Calculated properties

Cs2SrZn2SeS3 [Cm]; r²SCAN; highest zone-centre vibration of the computed cell: 315.6 cm⁻¹; energy of mixing from Cs2SrZn2Se4 and Cs2SrZn2S4 in the C2/m structure: -1.271 meV/atom
GeSeSO8 [Cm]; r2SCAN+D3(BJ); highest zone-centre vibration of the computed cell: 1377 cm⁻¹; energy of mixing from GeS2O8 and GeSe2O8 in the C2/m structure: 2.523 meV/atom
silicon(IV) oxide [I-4]; r²SCAN; highest zone-centre vibration of the computed cell: 1190 cm⁻¹
rutile titanium(IV) oxide [P4_2/mnm]; rigid-ion Morse (force field); highest zone-centre vibration of the computed cell: 882.5 cm⁻¹